HSE06 + SOC gives ordered Hg0.5Zn0.5Se (I-42d) a undoped Seebeck coefficient (600 K) of -591 μV/K and a undoped Seebeck coefficient (900 K) of -385 μV/K.

r2SCAN + SOC predicts that holes in lithium perchlorate (Pnma) has a highest power factor over relaxation time (300 K) of 15 ×10¹⁰ W/(m K² s), a highest power factor over relaxation time (600 K) of 22 ×10¹⁰ W/(m K² s) and a highest power factor over relaxation time (900 K) of 23 ×10¹⁰ W/(m K² s).

HSE06 + SOC predicts that Sr2Sb2O2Se3 (C2/m) has a undoped Seebeck coefficient with scattering by density of states (600 K) of 353 μV/K and a undoped Seebeck coefficient with scattering by density of states (900 K) of 290 μV/K.

r²SCAN gives monoclinic double perovskite barium neodymium niobate (C2/m) a highest phonon frequency of 780 cm-1, a mean phonon frequency of 267 cm-1, a Debye temperature of the mean phonon frequency of 511 K, a widest phonon gap of 120 cm-1, a zero point energy of 49.6 meV/atom and an isochoric specific heat at 298 K of 0.346 J/(g K).

r²SCAN predicts that GaSnF5 (C2/c) (remark: has imaginary modes; without LO-TO splitting) has a highest zone-center phonon frequency of 582 cm-1.

r2SCAN+rVV10 predicts that PbThI6 (P-31c) has a rms displacement along one axis at 298 K (Pb) of 0.166 Å, a rms displacement along one axis at 298 K (Th) of 0.137 Å and a rms displacement along one axis at 298 K (I) of 0.185 Å.

HSE06 + SOC predicts that holes in calcium orthoborate (R-3c) has a Seebeck coefficient at 300 K (doping 1e+18 per cm³) of 659 μV/K, a Seebeck coefficient at 300 K (doping 1e+19 per cm³) of 461 μV/K, a Seebeck coefficient at 300 K (doping 1e+20 per cm³) of 265 μV/K and a Seebeck coefficient at 300 K (doping 1e+21 per cm³) of 93 μV/K.

r²SCAN predicts that NaBa2O (Cmme) has a plasma energy of 2.4 eV, a root mean square Fermi speed of 0.46 ×10⁶ m/s, a states of both spins at Fermi level of 0.48 per eV per atom, an electron phonon coupling lambda of 0.14, a transport electron phonon coupling of 0.13 and a phonon energy below which half of the transport coupling lies of 9.9 meV.

r²SCAN predicts that norsethite barium magnesium carbonate (R-3c) has a static dielectric constant of 10.

r²SCAN predicts that AuIrS2 (P63/mmc) has a rms displacement at 298 K (Au, c) of 0.059 Å, a rms displacement at 298 K (Au, perpendicular to c) of 0.126 Å, a rms displacement at 298 K (Ir, c) of 0.053 Å, a rms displacement at 298 K (Ir, perpendicular to c) of 0.054 Å, a rms displacement at 298 K (S, c) of 0.056 Å and a rms displacement at 298 K (S, perpendicular to c) of 0.066 Å.

r²SCAN gives MgZnSeS (P3m1) a largest Pockels coefficient of 1.74 pm/V, a largest n3r of 18.7 pm/V and a largest n3r over the permittivity along the field of 2.29 pm/V.

r²SCAN predicts that NaY3SiS7 (P63) (remark: signs depend on the cell's orientation) has a piezoelectric strain coefficient (d14) of -2.6 pC/N, a piezoelectric strain coefficient (d15) of -5.1 pC/N, a piezoelectric strain coefficient (d31) of -21.4 pC/N and a piezoelectric strain coefficient (d33) of 56.2 pC/N.

r²SCAN predicts that Cu2Mg7O9 (P-1) (at 600 K) has a frequency below which heat is carried in 100 nm grains (50%) of 122 cm-1 and a frequency below which heat is carried in 100 nm grains (90%) of 398 cm-1.

r2SCAN+rVV10 gives BaV2O2F8 (P-1) (remark: without LO-TO splitting) a highest zone-center phonon frequency of 1086 cm-1.

r2SCAN+rVV10 predicts that BaSeS2 (P-421m) (at 600 K) has a lattice thermal conductivity (a) of 1.1 W/(m K), a lattice thermal conductivity (b) of 1.1 W/(m K) and a lattice thermal conductivity (c) of 1.0 W/(m K).

HSE06 + SOC gives holes in thallium(I) iodate (R3m) a Seebeck coefficient at 600 K (doping 1e+18 per cm³) of 635 μV/K, a Seebeck coefficient at 600 K (doping 1e+19 per cm³) of 438 μV/K, a Seebeck coefficient at 600 K (doping 1e+20 per cm³) of 249 μV/K and a Seebeck coefficient at 600 K (doping 1e+21 per cm³) of 134 μV/K.